Calculated properties

Q: What does LAK on r²SCAN geometries give for an In atom (bonded to 6 O at 2.11 to 2.23 Å) in low-density a-InGaZnO₄ (ρ = 5.53 g/cm³) (melt-quench model no. 3, without defects) (remark: such values missed their lab check, which had only other elements; a learned potential made the glass)?
A: The quadrupole coupling C_Q of ¹¹⁵In is 193 MHz.